compound  symmetry  case  functional  result
HfTi<sub>7</sub>Mo<sub>6</sub> intermetallic  Pm  -  PET-MAD-S 1.6 (machine-learned potential)  Voigt–Reuss–Hill shear modulus 29.50 GPa; VRH-averaged elastic modulus E 82.84 GPa; highest phonon frequency at q = 0 for the cell used in the calculation 261.1 1/cm; mixing energy relative to Ti<sub>4</sub>Mo<sub>3</sub> and Hf<sub>4</sub>Mo<sub>3</sub> in the R-3m structure 0.473 meV/atom; Hill-averaged Poisson ratio 0.404; polycrystalline P-wave velocity 4.830 km s⁻¹
TiNbMo<sub>4</sub>Ru<sub>2</sub> intermetallic  R-3m  -  r²SCAN+D3(BJ)-ATM  density of states within about 0.2 eV of the Fermi energy 1.012 states/eV per atom
Ir<sub>4</sub>Rh intermetallic  R-3m  (10-11) face, 9.3-Å-thick slab  HSE12s  electron work function 5.23 eV
fcc gold  -  -  vdW-DF-cx  density of states within about 0.4 eV of the Fermi energy 0.291 states/eV per atom